Compound & Case & Method & Remark & Piezoelectric tensor element e33 [C/m²] & Piezoelectric tensor element e31 [C/m²] & Piezoelectric tensor element e15 [C/m²] & Piezoelectric modulus e31,f of a laterally clamped film [C/m²] \\
\hline
wurtzite AlN doped with 16.7% B on the cation sites & film orientation (0001), +3% biaxial strain, single quasi-random Al40B8N48 supercell, mono-domain & LDA & not checked against measurements & 2.37 & -0.33 & 0.11 & -1.26 \\